1. monoclinic Ni-Bi compound NiBi₂ [C2/m], (001) surface, film 16.4 angstroms in thickness: GGA-PBEsol calculated band gap 0.00 eV
2. aluminum antimonide (AlSb): PET-OMat-S (machine-learned potential) bulk modulus 49 GPa; vs lab value: bulk modulus 58 GPa (zincblende)
3. AgAl5 [C2/m], (100) surface, 7.1 Å film: GGA-PBEsol work function 4.10 eV
4. trigonal C2 Si1 Zr1 [P3m1], (112̄0) surface, film 8.2 angstroms in thickness: rev-vdW-DF2 (remark: doubtful: the cells may differ in a second way, such as a distortion that only some of them made, so their differences needn't come from the stated change) electron affinity 3.38 eV
5. monoclinic Ge1 O4 Si1 [P2/c], neutral germanium vacancy (V_Ge), 24-atom host supercell: HSE calculated widest gap near the Fermi level 2.409 eV, calculated gap between filled and empty levels 0.483 eV, net spin moment of the cell 4 μB, largest spin moment on one atom 0.642 μB
6. HfZr2AlC4 [Pmmm]: LDA (VWN) density of states within about 0.4 eV of the Fermi level 0.377 states/eV per atom
7. trigonal hafnium titanium nitride (Hf₅TiN₆) [P3̄m1]: GGA-PBE lattice constant a 3.183 Å, lattice constant c 15.52 Å
8. monoclinic Co1 Ge1 Ru1 Si1 [P2₁], (100) surface, film 9.2 angstroms in thickness: GGA-PBEsol net moment 0.00 μB/atom
9. orthorhombic O4 Si1 Sn1 [C222₁]: GGA-PBEsol lowest optical phonon at the zone centre (negative if imaginary) 62.15 cm⁻¹, mean electronic relative permittivity 2.819
10. trigonal scandium indium gallium nitride (Sc₃InGa₂N₆) [P3m1]: DFT-LDA energy of formation -1.29 eV/atom
11. C14 ScMn2 [P63/mmc], (10-10) surface, 4.2 Å film: GGA-PBEsol (remark: doubtful) surface energy 2.23 J/m2
12. AlBN2 [P3m1], neutral B-on-Al antisite (site 2 of 2), under -2% of biaxial strain in the (0001) plane (on the ordered crystal's own axes), 32-atom cell, from the pure elements: PET-OMat-S (machine-learned potential) defect formation energy -0.18 eV